Calculated properties

Crystal; Space group; Case; Theory; Remark; Isotropic hyperfine parameter a for zirconium-91 [MHz]
monoclinic ZrO2; P21/c; As on O's site, charge 0, spin 1/2, on the O site with 3 Zr at a mean 2.09 Å, about C1 symmetry, nucleus: Zr with 6 O at 2.03 to 2.27 Å and 1 As at 2.83 Å, 2.83 Å from the atom with the most spin; PBEsol on HSE06 geometries; "this charge is never the stable one; the isotropic part is numerically unsure by about 3 MHz; the isotropic part lacks core polarization"; -13.8